Within PBEsol + Landauer transport, the (31-43) twin boundary in hcp Os (remark: the same calculation in r2SCAN missed its lab check) is found to have an AR of 0.912 fΩ m², an average probability of electron reflection of 54.7 % and a Landauer conductance per unit area of 0.5996 ×10¹⁵ S/m².
O vacancy in low-density a-InGaZnO₄ (density 5.53 g/cm³) (N = 168 atoms, sample 6) was studied in HSE06 (relaxed in HSE06) + transition-state theory with r2SCAN prefactors (remark: a learned potential made the glass; not checked against measurements), where its log₁₀ D_q (cm² s⁻¹), q = +2, at 100 °C equals -19.5, its log₁₀ D_q (cm² s⁻¹), q = +2, at 200 °C equals -15.7, its log₁₀ D_q (cm² s⁻¹), q = +2, at 300 °C equals -13.3 and its log₁₀ D_q (cm² s⁻¹), q = +2, at 400 °C equals -11.6.